r2SCAN predicts that As$_{2}$CCa$_{2}$Sc$_{2}$ (P$\bar{6}$m2) (uniaxially strained by +3.6% along [0001], zero transverse strain) has an E(ε) − E(0) of 11.36 meV per atom and a longitudinal stress in uniaxial tension (+) or compression (−) of 4.177 GPa.
PBEsol gives BeS$_{4}$Zn$_{3}$ (P3m1) a K$_{0}$ of 82 GPa.